Computed values

Formula	Space group	Case	Theory	Result	experimental value
gray As	R-3m	-	rev-vdW-DF2	density of states within about 0.2 eV of the Fermi level 0.076 states/eV per atom	-
CrF$_3$	No. 221	-	r2SCAN-L	density of states within about 0.2 eV of the Fermi level 0.734 states/eV per atom; mean Fermi velocity 1.836 10⁵ m/s; spin polarisation near the Fermi level 90.70 %; largest spin moment on one atom 3.195 μB	CrF3 (rhombohedral VF3 type, R-3c): ordered moment = 3 μB (for Cr, neutron diffraction)
ZrCo$_2$Si$_2$	No. 139	-2% [100] uniaxial strain	HSE12s	density of states within about 0.2 eV of the Fermi level 0.279 states/eV per atom	-
CoSn4	P4/nbm	-0.5% biaxial strain in the (001) plane	HISS	density of states within about 0.2 eV of the Fermi level 0.283 states/eV per atom; energy relative to the unstrained cell 0.035 meV/atom; mean in-plane stress, positive in tension -0.637 GPa	-
CsHg	P-1	-	r2SCAN+rVV10+SOC	density of states within about 0.2 eV of the Fermi level 0.728 states/eV per atom	-
Ru3PtAl4	R-3m	-	r2SCAN	density of states within about 0.2 eV of the Fermi level 0.302 states/eV per atom	-
MoRu6	C2/m	-	PBEsol	density of states within about 0.2 eV of the Fermi level 1.063 states/eV per atom	-
Al$_2$CoIr	No. 123	+2% isotropic strain within the (001) plane	WC	density of states within about 0.2 eV of the Fermi level 0.303 states/eV per atom; mean Fermi velocity 4.231 10⁵ m/s; spin polarisation near the Fermi level 21.83 %; largest spin moment on one atom 0.353 μB	-